Calculations on PbGe2Si3C3Sn3 (Cm, No. 8) with LDA yield a formation energy from the elements of 0.52 eV/atom.

With GGA-PBE, we obtain for HfTi2Ni3Sn3 (Imm2, No. 44) a formation energy from the elements of -0.56 eV/atom.

In experiments on BP (cubic, F-43m), the formation enthalpy is -29 kcal/mol (295 K, from violet phosphorus). With GGA-PBEsol, we obtain for wurtzite BP (P63mc) (remark: doubtful: it includes the strain energy of another functional's geometry) a formation energy from the elements of -0.43 eV/atom.

Calculations on HfNbO4 (Pmmn) with r²SCAN yield a formation energy from the elements of -3.14 eV/atom.

With LDA, we obtain for La2Ni2In (P4/mbm, No. 127) (remark: doubtful: it includes the strain energy of another functional's geometry) a formation energy from the elements of -0.36 eV/atom.

With r²SCAN, we obtain for Ca2ZrRuO6 (I4/m, No. 87) (remark: doubtful: it includes the strain energy of another functional's geometry) a formation energy from the elements of -2.77 eV/atom.

When SiSe2 (phase not stated) is measured, the formation enthalpy is -177.6 kJ/mol (single crystal, 298.15 K, fluorine combustion calorimetry). Calculations on silicon diselenide (SiSe2) (I-42d, No. 122) with LDA yield a formation energy from the elements of -0.39 eV/atom.

Calculations on Cs2Ni3P2I2 (Fmm2, No. 42) with GGA-PBE (remark: doubtful: it includes the strain energy of another functional's geometry) yield a formation energy from the elements of -0.47 eV/atom.